Computed values

formula & symmetry & case & functional & lowest zone-center optical phonon frequency (negative if imaginary) [cm^-1] & one-third of the trace of the high-frequency dielectric tensor & polarization-averaged long-wavelength refractive index & refractive index difference n$_e$ − n$_o$ \\
\hline
YLuO$_2$H$_2$ & P$\bar{4}$m2 & in the unit cell of LaYO$_2$H$_2$ & DFT (PBEsol) & 64.56 & 4.900 & 2.214 & 0.014 \\